[r²SCAN+rVV10] GeAs2S4 [#166] (remark: without LO-TO splitting): maximum zone-center phonon frequency (no LO-TO splitting) = 325 cm⁻¹
[EV93] Sr2Li2SSeF2 [#99]: calculated Eg = 3.9 eV
[DFT-PBEsol] Ca2Cu3Ga [Cm]: lowest ω_opt(Γ) (< 0 if imaginary) = 101.3 cm⁻¹, electron-phonon interaction constant lambda = 0.367, electronic mean free path at T = 300 K = 5.329 nm
[mBEEF] Zr4AgGa [#97], [100] axis strained uniaxially by -0.8%: DOS within ~0.2 eV of EF = 1.123 states/eV per atom